Task: estimate the r2SCAN result for ordered Sr0.5Ca0.5Al2O4 (Pm) (remark: doubtful).
Answer: hole mass (harmonic mean over directions) 1.056 m_e

Task: estimate the PBEsol result for Fr2AgAu5S4 (P-1).
Answer: hole mass (harmonic mean over directions) 0.434 m_e, shear modulus (Hill average) 5.72 GPa, Young's modulus (Hill average) 14.70 GPa, highest zone-centre vibration of the computed cell 346.9 cm⁻¹, Poisson's ratio (Hill average) 0.286 and longitudinal speed of sound in a polycrystal 1.563 km/s